DFT results

TiSiC2 (space group P6_3mc, no. 186) / GGA-PBEsol / formation energy: -0.08 eV per atom
thorium antimonide Th5Sb3 (space group P6_3/mcm, no. 193) / GGA-PBEsol / formation energy: -0.70 eV per atom
silver indium vanadium oxide Ag2InVO5 (space group P4mm, no. 99) / GGA-PBEsol (remark: doubtful: it includes the strain energy of another functional's geometry) / formation energy: -0.98 eV per atom
intermetallic RhIrAl2 (space group P4/mmm, no. 123) / PET-OMat-S (machine-learned potential) / formation energy: -1.02 eV per atom
molybdenum rhenium sulfide MoReS4 (space group P-6m2, no. 187) / DFT-LDA (remark: doubtful: it includes the strain energy of another functional's geometry) / formation energy: -0.84 eV per atom
Pb2ZrRuO6 (space group R3m) / SevenNet-0 (machine-learned potential) / formation energy: -1.70 eV per atom
potassium indium sulfide KInS2 (space group I-42d, no. 122) / DFT-LDA (remark: doubtful: it includes the strain energy of another functional's geometry) / formation energy: -1.08 eV per atom
Li2Cl3 (space group R-3c) / GGA-PBEsol (remark: doubtful: it includes the strain energy of another functional's geometry) / formation energy: -1.29 eV per atom
tantalum chromium carbide TaCrC2 (space group P-6m2, no. 187) / MACE-MPA-0 (machine-learned potential) / formation energy: -0.04 eV per atom
YSc3As4 (space group R-3m) / PET-OMAD-S (machine-learned potential) / formation energy: -1.45 eV per atom
Sn3SeTe2 (space group P-3m1, no. 164) / PET-OMAD-S (machine-learned potential) / formation energy: -0.34 eV per atom
Co3NiSi4 (space group R3) / GGA-PBE / formation energy: -0.57 eV per atom
yttrium indium gallium oxide YInGa2O6 (space group Cm, no. 8) / SevenNet-l3i5 (machine-learned potential) / formation energy: -2.10 eV per atom
Y3TlP4 (space group Pm-3m) / DFT-LDA / formation energy: -1.15 eV per atom
ordered Hg0.5Zn0.5Te (space group R-3m, no. 166) / GGA-PBE (remark: doubtful: it includes the strain energy of another functional's geometry) / formation energy: -0.10 eV per atom
silver gold chloride Ag2AuCl3 (space group P-3m1, no. 164) / PET-OMat-S (machine-learned potential) / formation energy: -0.35 eV per atom